Simulation summary

r²SCAN molecular dynamics run on WS2, recoiling W atom, 2H polytype, bonded to 6 S, 150-atom cell at 0 K, at r2SCAN+rVV10's lattice, kicked along [0.69 0.31 -1 -0.51], 31° from pointing at a bonded neighbour, on a line that passes 1.2 Å from the S atom 2.1 Å ahead, one trajectory after a recoil of 17.2 eV finished: PKA displacement at t = 96.65 fs = 2.39 angstrom, PKA displacement at t = 141.95 fs = 2.76 angstrom, PKA displacement at t = 210.62 fs = 3.05 angstrom, PKA displacement at t = 312.8 fs = 3.25 angstrom, PKA displacement at t = 469.61 fs = 3.09 angstrom, PKA displacement at t = 707.58 fs = 3.16 angstrom
r²SCAN molecular dynamics run on AlF3 (aluminum fluoride), primary Al recoil, α-AlF3, 6 F neighbours, 176-atom supercell at 0 K, PKA direction [-0.28 1 -0.72 -0.28], 24° from the closest bond direction, impact parameter 0.8 Å with the F atom 1.6 Å ahead, single trajectory at E_PKA = 74 eV finished: PKA displacement at t = 35.96 fs = 4.71 angstrom, PKA displacement at t = 54.44 fs = 4.67 angstrom, PKA displacement at t = 80.94 fs = 4.36 angstrom, PKA displacement at t = 120.56 fs = 4.67 angstrom, PKA displacement at t = 180.64 fs = 4.79 angstrom, PKA displacement at t = 270.37 fs = 4.25 angstrom
r²SCAN molecular dynamics run on Sb2Te3, recoiling Te atom, tetradymite structure, bonded to 6 Sb, 140-atom cell at 0 K, at r2SCAN+rVV10's lattice, kicked along [0.61 -1 0.39 -0.08], 37° from pointing at a bonded neighbour, on a line that passes 1.6 Å from the Te atom 4.0 Å ahead, one trajectory after a recoil of 20.6 eV finished: PKA displacement at t = 884.64 fs = 2.10 angstrom, PKA displacement at t = 1319.64 fs = 0.40 angstrom
r²SCAN molecular dynamics run on HfO2, recoiling O atom, monoclinic baddeleyite structure, axes a < b < c, β = 99°, bonded to 3 Hf, 192-atom cell at 0 K, kicked along [1 -0.98 0.34], 17° from pointing at a bonded neighbour, on a line that passes 0.6 Å from the Hf atom 2.0 Å ahead, one trajectory after a recoil of 42.8 eV (remark: the pseudopotentials are a few % off in the closest collision) finished: PKA displacement at t = 2.48 fs = 0.55 angstrom, PKA displacement at t = 4 fs = 0.84 angstrom, PKA displacement at t = 5.71 fs = 1.03 angstrom, PKA displacement at t = 8.58 fs = 1.07 angstrom, PKA displacement at t = 12.23 fs = 1.28 angstrom, PKA displacement at t = 18.44 fs = 2.03 angstrom
r²SCAN molecular dynamics run on InGaZnO4, recoiling O atom, layered, Ga/Zn-ordered structure, axes b < a < c, bonded to 1 Ga and 3 In, 182-atom cell at 0 K, kicked along [-1 0.49 -0.37], 60° from pointing at a bonded neighbour, on a line that passes 0.8 Å from the Zn atom 3.7 Å ahead, one trajectory after a recoil of 20.6 eV (remark: may be off, as a trajectory didn't conserve energy well) finished: PKA displacement at t = 2.85 fs = 0.45 angstrom, PKA displacement at t = 4.29 fs = 0.67 angstrom, PKA displacement at t = 5.74 fs = 0.88 angstrom, PKA displacement at t = 8.75 fs = 1.30 angstrom, PKA displacement at t = 12.84 fs = 1.82 angstrom, PKA displacement at t = 18.42 fs = 2.44 angstrom
r²SCAN molecular dynamics run on B1 N1 [F-43m, cubic], primary N recoil, one 29.7 eV recoil event along [1 0.08 0.09] in a 184-atom cell at 0 K, 4-fold coordinated by B, launched 55° from the vector to a bonded neighbour, initial line of flight passing 0.5 Å from the N atom 3.6 Å ahead finished: PKA displacement at t = 2.78 fs = 0.55 angstrom, PKA displacement at t = 3.92 fs = 0.75 angstrom, PKA displacement at t = 5.13 fs = 0.95 angstrom, PKA displacement at t = 7.83 fs = 1.32 angstrom, PKA displacement at t = 12.08 fs = 1.78 angstrom, PKA displacement at t = 17.92 fs = 2.14 angstrom
r²SCAN molecular dynamics run on GaP (gallium phosphide) [F-43m, cubic], primary Ga recoil, one 13.1 eV recoil event along [0.27 -0.77 1] in a 144-atom cell at 0 K, 4-fold coordinated by P, launched 48° from the vector to a bonded neighbour, initial line of flight passing 0.9 Å from the Ga atom 3.8 Å ahead finished: PKA displacement at t = 60.68 fs = 2.68 angstrom, PKA displacement at t = 90.62 fs = 3.18 angstrom, PKA displacement at t = 132.36 fs = 3.59 angstrom, PKA displacement at t = 194.98 fs = 3.84 angstrom, PKA displacement at t = 294.11 fs = 3.87 angstrom, PKA displacement at t = 434.98 fs = 4.67 angstrom
r²SCAN molecular dynamics run on WSe2, recoiling W atom, 2H polytype, bonded to 6 Se, 150-atom cell at 0 K, at r2SCAN+rVV10's lattice, kicked along [1 -0.71 -0.29 -0.73], 24° from pointing at a bonded neighbour, on a line that passes 1.0 Å from the Se atom 2.3 Å ahead, one trajectory after a recoil of 27.1 eV finished: PKA displacement at t = 95.34 fs = 2.78 angstrom, PKA displacement at t = 140.98 fs = 3.51 angstrom, PKA displacement at t = 209.9 fs = 3.99 angstrom, PKA displacement at t = 317.77 fs = 4.27 angstrom, PKA displacement at t = 469.7 fs = 3.80 angstrom, PKA displacement at t = 709.7 fs = 3.89 angstrom